Q: What does r2SCAN+rVV10 give for a Mo atom (in C5MoO5; bonded to 5 C, and to 2 Ta of the surface) of the adsorbed product of the step Mo(CO)6 → Mo(CO)5* + CO* on bare (110)-oriented tantalum surface (adsorbed at an areal density of 0.81/nm²) (remark: the product may have lower forms)?
A: The shortest bond length Mo-C is 1.99 Å, the longest bond length Mo-C is 2.29 Å, the shortest bond length Mo-Ta (to the surface) is 2.72 Å, the longest bond length Mo-Ta (to the surface) is 2.83 Å and the height above the adsorbate-free surface's top heavy atom is 2.2 Å.